With r2SCAN ΔSCF on r2SCAN+rVV10 geometries, we obtain for a surface Ti atom (bonded to 5 N, and to C of the adsorbate; 0.1 Å below the adsorbate-free surface's top heavy atom; one of 4 alike) beside intact adsorbed CoCp(CO)2 on clean TiN(100) surface (areal coverage of 0.86 per square nanometer) (remark: its lab check passed, but had no case like this; partly dissociated, with a bond stretched by over 18%; its calibration, in a metal, may not carry over) a core-level Ti 2p3/2 binding energy (from the Fermi level, calibrated to one measured line) of 454.91 eV.